First-principles data

We ran HSE06 hybrid DFT on F on P's site in zinc-blende BP (space group F-43m) (charge -1, 1 unpaired electron, F relaxed off the site) (remark: from a small supercell, whose images affect the defect strongly) and found that its minimum fluorine–boron separation within the combined coordination environment of F and its starting site is 1.40 Å, its k_stretch(F–B) for the B closest to F among those adjacent to it or to its initial site is 21.6 eV/Å², its fluorine–boron separation (2nd closest B atom neighbouring F or its initial position) is 2.47 Å, its F–B stretching force constant for the 2nd nearest B atom among the neighbors of F and of its initial site is 1.4 eV/Å², its F···B contact distance for the 3rd to 4th closest of the B atoms adjacent to F or to its site before relaxation is 2.50 Å and its radial force constant for the 3rd to 4th shortest F–B contacts (counting B atoms neighbouring F or its unrelaxed site) is 1.1 eV/Å².